DFT-r2SCAN predicts that Cu2ZnSiS4 (Pmn21) has a maximum longitudinal piezoelectric stress coefficient of 0.21 C/m², a longitudinal d_max of 1.8 pC/N, a maximum piezoelectric strain constant in shear of 2.7 pC/N, an absolute value of the hydrostatic piezoelectric modulus dh of 0.3 pC/N, a largest longitudinal open-circuit electric field per unit uniaxial stress of 21.7 mV m/N and a (k_t²)_max of 0.3 %. DFT-r2SCAN predicts that CuCo4GaS8 (F-43m) has a maximum longitudinal piezoelectric stress coefficient of 0.10 C/m², a longitudinal d_max of 0.7 pC/N, a maximum piezoelectric strain constant in shear of 1.1 pC/N, an absolute value of the hydrostatic piezoelectric modulus dh of 0.0 pC/N, a largest longitudinal open-circuit electric field per unit uniaxial stress of 5.1 mV m/N and a (k_t²)_max of 0.0 %. DFT-r2SCAN gives B6Mg4O12Se (I-43m) a maximum longitudinal piezoelectric stress coefficient of 0.55 C/m², a longitudinal d_max of 3.2 pC/N, a maximum piezoelectric strain constant in shear of 5.5 pC/N, an absolute value of the hydrostatic piezoelectric modulus dh of 0.0 pC/N, a largest longitudinal open-circuit electric field per unit uniaxial stress of 42.5 mV m/N and a (k_t²)_max of 1.4 %. DFT-r2SCAN predicts that RbB3O5 (rubidium triborate) (P212121) has a maximum longitudinal piezoelectric stress coefficient of 0.16 C/m², a longitudinal d_max of 2.9 pC/N, a maximum piezoelectric strain constant in shear of 9.5 pC/N, an absolute value of the hydrostatic piezoelectric modulus dh of 0.0 pC/N, a largest longitudinal open-circuit electric field per unit uniaxial stress of 61.6 mV m/N and a (k_t²)_max of 1.3 %. DFT-r2SCAN predicts that β-lanthanum scandium borate has a maximum longitudinal piezoelectric stress coefficient of 0.97 C/m², a longitudinal d_max of 15.5 pC/N, a maximum piezoelectric strain constant in shear of 39.3 pC/N, an absolute value of the hydrostatic piezoelectric modulus dh of 0.0 pC/N, a largest longitudinal open-circuit electric field per unit uniaxial stress of 94.4 mV m/N and a (k_t²)_max of 2.6 %. DFT-r2SCAN predicts that Be2GeN4Si (I-4) has a maximum longitudinal piezoelectric stress coefficient of 0.10 C/m², a longitudinal d_max of 0.2 pC/N, a maximum piezoelectric strain constant in shear of 0.5 pC/N, an absolute value of the hydrostatic piezoelectric modulus dh of 0.0 pC/N, a largest longitudinal open-circuit electric field per unit uniaxial stress of 3.2 mV m/N and a (k_t²)_max of 0.0 %. DFT-r2SCAN predicts that Bi2OS2 (Cmc21) has a maximum longitudinal piezoelectric stress coefficient of 1.51 C/m², a longitudinal d_max of 51.8 pC/N, a maximum piezoelectric strain constant in shear of 72.7 pC/N, an absolute value of the hydrostatic piezoelectric modulus dh of 21.2 pC/N, a largest longitudinal open-circuit electric field per unit uniaxial stress of 157 mV m/N and a (k_t²)_max of 11.8 %. r²SCAN+rVV10 and r²SCAN predicts that BeCd4Se5 (I-4) has a maximum longitudinal piezoelectric stress coefficient of 0.23 C/m², a longitudinal d_max of 4.2 pC/N, a maximum piezoelectric strain constant in shear of 7.4 pC/N, an absolute value of the hydrostatic piezoelectric modulus dh of 0.0 pC/N, a largest longitudinal open-circuit electric field per unit uniaxial stress of 48.3 mV m/N and a (k_t²)_max of 0.6 %. DFT-r2SCAN gives GaOPS3 (P1) a maximum longitudinal piezoelectric stress coefficient of 0.20 C/m², a longitudinal d_max of 4.9 pC/N, a maximum piezoelectric strain constant in shear of 12.7 pC/N, an absolute value of the hydrostatic piezoelectric modulus dh of 2.9 pC/N, a largest longitudinal open-circuit electric field per unit uniaxial stress of 85.1 mV m/N and a (k_t²)_max of 1.0 %. r²SCAN and PBEsol+U predicts that Zn2Fe2OTe3 (P-4m2) has a maximum longitudinal piezoelectric stress coefficient of 0.18 C/m², a longitudinal d_max of 4.3 pC/N, a maximum piezoelectric strain constant in shear of 18.7 pC/N, an absolute value of the hydrostatic piezoelectric modulus dh of 0.0 pC/N, a largest longitudinal open-circuit electric field per unit uniaxial stress of 25.2 mV m/N and a (k_t²)_max of 0.2 %. r²SCAN+rVV10 and r²SCAN gives BeCu2SiTe4 (I-42m) a maximum longitudinal piezoelectric stress coefficient of 0.17 C/m², a longitudinal d_max of 2.0 pC/N, a maximum piezoelectric strain constant in shear of 3.8 pC/N, an absolute value of the hydrostatic piezoelectric modulus dh of 0.0 pC/N, a largest longitudinal open-circuit electric field per unit uniaxial stress of 18.8 mV m/N and a (k_t²)_max of 0.2 %. r²SCAN+rVV10 and r²SCAN predicts that CdMg3Te4 (P-4m2) has a maximum longitudinal piezoelectric stress coefficient of 0.15 C/m², a longitudinal d_max of 4.1 pC/N, a maximum piezoelectric strain constant in shear of 7.5 pC/N, an absolute value of the hydrostatic piezoelectric modulus dh of 0.0 pC/N, a largest longitudinal open-circuit electric field per unit uniaxial stress of 58.2 mV m/N and a (k_t²)_max of 0.5 %. DFT-r2SCAN gives GeMoO8Y2 (I-4) a maximum longitudinal piezoelectric stress coefficient of 1.52 C/m², an absolute value of the hydrostatic piezoelectric modulus dh of 0.0 pC/N, a (k_t²)_max of 8.3 %, a largest thickness-shear coupling k² of 46.7 %, a largest effective e31 of a substrate-clamped film of 3.11 C/m² and a maximum energy harvesting figure of merit of 51.8 GPa. r²SCAN+rVV10 and r²SCAN gives Ga2SeTe2 (Cc) a maximum longitudinal piezoelectric stress coefficient of 0.19 C/m², a longitudinal d_max of 2.9 pC/N, a maximum piezoelectric strain constant in shear of 5.2 pC/N, an absolute value of the hydrostatic piezoelectric modulus dh of 3.5 pC/N, a largest longitudinal open-circuit electric field per unit uniaxial stress of 22.8 mV m/N and a (k_t²)_max of 0.3 %. DFT-r2SCAN gives KLiO5Si2 (P21) a maximum longitudinal piezoelectric stress coefficient of 0.37 C/m², a longitudinal d_max of 3.0 pC/N, a maximum piezoelectric strain constant in shear of 4.7 pC/N, an absolute value of the hydrostatic piezoelectric modulus dh of 3.2 pC/N, a largest longitudinal open-circuit electric field per unit uniaxial stress of 56.3 mV m/N and a (k_t²)_max of 2.2 %. r²SCAN+rVV10 and r²SCAN gives CdSe4Zn3 (Amm2) a maximum longitudinal piezoelectric stress coefficient of 0.12 C/m², a longitudinal d_max of 1.8 pC/N, a maximum piezoelectric strain constant in shear of 3.3 pC/N, an absolute value of the hydrostatic piezoelectric modulus dh of 0.1 pC/N, a largest longitudinal open-circuit electric field per unit uniaxial stress of 20.6 mV m/N and a (k_t²)_max of 0.2 %. DFT-r2SCAN gives O4S3Sc4 (Amm2) a maximum longitudinal piezoelectric stress coefficient of 1.39 C/m², a longitudinal d_max of 24.0 pC/N, a maximum piezoelectric strain constant in shear of 62.3 pC/N, an absolute value of the hydrostatic piezoelectric modulus dh of 1.4 pC/N, a largest longitudinal open-circuit electric field per unit uniaxial stress of 74.5 mV m/N and a (k_t²)_max of 3.8 %. r²SCAN+rVV10 and r²SCAN predicts that Cd7MgTe8 (F-43m) has a maximum longitudinal piezoelectric stress coefficient of 0.12 C/m², a longitudinal d_max of 3.0 pC/N, a maximum piezoelectric strain constant in shear of 5.3 pC/N, an absolute value of the hydrostatic piezoelectric modulus dh of 0.0 pC/N, a largest longitudinal open-circuit electric field per unit uniaxial stress of 34.2 mV m/N and a (k_t²)_max of 0.2 %. DFT-r2SCAN gives wurtzite beryllium monosulfide a maximum longitudinal piezoelectric stress coefficient of 0.31 C/m², a longitudinal d_max of 1.6 pC/N, a maximum piezoelectric strain constant in shear of 2.0 pC/N, an absolute value of the hydrostatic piezoelectric modulus dh of 0.4 pC/N, a largest longitudinal open-circuit electric field per unit uniaxial stress of 23.8 mV m/N and a (k_t²)_max of 0.7 %. DFT-r2SCAN predicts that La3Ga5SiO14 (LGS) (P3) has a maximum longitudinal piezoelectric stress coefficient of 3.51 C/m², a longitudinal d_max of 18.3 pC/N, a maximum piezoelectric strain constant in shear of 25.0 pC/N, a largest longitudinal open-circuit electric field per unit uniaxial stress of 77.0 mV m/N, a (k_t²)_max of 16.6 % and a largest thickness-shear coupling k² of 8.4 %. DFT-r2SCAN predicts that Bi(SeO3)Cl (P212121) has a maximum longitudinal piezoelectric stress coefficient of 0.31 C/m², a longitudinal d_max of 6.5 pC/N, a maximum piezoelectric strain constant in shear of 14.0 pC/N, an absolute value of the hydrostatic piezoelectric modulus dh of 0.0 pC/N, a largest longitudinal open-circuit electric field per unit uniaxial stress of 38.1 mV m/N and a (k_t²)_max of 1.0 %. r²SCAN+rVV10 and r²SCAN predicts that Ag2CdS2Se2Sn (Fmm2) has a maximum longitudinal piezoelectric stress coefficient of 0.32 C/m², a longitudinal d_max of 9.8 pC/N, a maximum piezoelectric strain constant in shear of 19.0 pC/N, an absolute value of the hydrostatic piezoelectric modulus dh of 0.2 pC/N, a largest longitudinal open-circuit electric field per unit uniaxial stress of 93.7 mV m/N and a (k_t²)_max of 1.3 %. DFT-r2SCAN gives Ga2GeSe (I-42d) a maximum longitudinal piezoelectric stress coefficient of 0.51 C/m², a longitudinal d_max of 5.6 pC/N, a maximum piezoelectric strain constant in shear of 10.0 pC/N, an absolute value of the hydrostatic piezoelectric modulus dh of 0.0 pC/N, a largest longitudinal open-circuit electric field per unit uniaxial stress of 38.4 mV m/N and a (k_t²)_max of 1.5 %. DFT-r2SCAN predicts that huntite-type yttrium gallium borate has a maximum longitudinal piezoelectric stress coefficient of 0.94 C/m², a longitudinal d_max of 7.5 pC/N, a maximum piezoelectric strain constant in shear of 16.8 pC/N, an absolute value of the hydrostatic piezoelectric modulus dh of 0.0 pC/N, a largest longitudinal open-circuit electric field per unit uniaxial stress of 65.1 mV m/N and a (k_t²)_max of 2.4 %. DFT-r2SCAN predicts that Al6O12SeSr4 (I-43m) has a maximum longitudinal piezoelectric stress coefficient of 0.60 C/m², a longitudinal d_max of 7.0 pC/N, a maximum piezoelectric strain constant in shear of 12.1 pC/N, an absolute value of the hydrostatic piezoelectric modulus dh of 0.0 pC/N, a largest longitudinal open-circuit electric field per unit uniaxial stress of 80.9 mV m/N and a (k_t²)_max of 3.0 %. DFT-r2SCAN predicts that Cu2HgS2Se2Si (Fmm2) has a maximum longitudinal piezoelectric stress coefficient of 0.45 C/m², a longitudinal d_max of 6.8 pC/N, a maximum piezoelectric strain constant in shear of 19.1 pC/N, an absolute value of the hydrostatic piezoelectric modulus dh of 2.9 pC/N, a largest longitudinal open-circuit electric field per unit uniaxial stress of 47.2 mV m/N and a (k_t²)_max of 1.3 %. r²SCAN+U and HSE06 predicts that LiNbO3-type nickel titanium trioxide has a maximum longitudinal piezoelectric stress coefficient of 2.75 C/m², a longitudinal d_max of 16.0 pC/N, a maximum piezoelectric strain constant in shear of 32.4 pC/N, an absolute value of the hydrostatic piezoelectric modulus dh of 5.3 pC/N, a largest longitudinal open-circuit electric field per unit uniaxial stress of 65.9 mV m/N and a (k_t²)_max of 12.0 %. r²SCAN and PBEsol+U predicts that Ag2GeNiS4 (P1) has a maximum longitudinal piezoelectric stress coefficient of 0.37 C/m², a longitudinal d_max of 9.8 pC/N, a maximum piezoelectric strain constant in shear of 19.4 pC/N, an absolute value of the hydrostatic piezoelectric modulus dh of 1.3 pC/N, a largest longitudinal open-circuit electric field per unit uniaxial stress of 79.2 mV m/N and a (k_t²)_max of 1.2 %. DFT-r2SCAN gives N5NbSr2W (Cmc21) a maximum longitudinal piezoelectric stress coefficient of 0.26 C/m², a longitudinal d_max of 2.5 pC/N, a maximum piezoelectric strain constant in shear of 6.5 pC/N, an absolute value of the hydrostatic piezoelectric modulus dh of 0.6 pC/N, a largest longitudinal open-circuit electric field per unit uniaxial stress of 21.4 mV m/N and a (k_t²)_max of 0.5 %. DFT-r2SCAN gives stannite-type Cu2GeHgS4 a maximum longitudinal piezoelectric stress coefficient of 0.43 C/m², a longitudinal d_max of 5.5 pC/N, a maximum piezoelectric strain constant in shear of 12.9 pC/N, an absolute value of the hydrostatic piezoelectric modulus dh of 0.0 pC/N, a largest longitudinal open-circuit electric field per unit uniaxial stress of 39.4 mV m/N and a (k_t²)_max of 1.0 %. DFT-r2SCAN predicts that Al2BaGeS6 (P1) has a maximum longitudinal piezoelectric stress coefficient of 0.66 C/m², a longitudinal d_max of 16.7 pC/N, a maximum piezoelectric strain constant in shear of 31.7 pC/N, an absolute value of the hydrostatic piezoelectric modulus dh of 5.8 pC/N, a largest longitudinal open-circuit electric field per unit uniaxial stress of 145 mV m/N and a (k_t²)_max of 5.0 %. r²SCAN+rVV10 and r²SCAN gives Sn2P2Se6 (Pc) a maximum longitudinal piezoelectric stress coefficient of 1.32 C/m², a longitudinal d_max of 54.0 pC/N, a maximum piezoelectric strain constant in shear of 45.7 pC/N, an absolute value of the hydrostatic piezoelectric modulus dh of 50.2 pC/N, a largest longitudinal open-circuit electric field per unit uniaxial stress of 224 mV m/N and a (k_t²)_max of 27.0 %.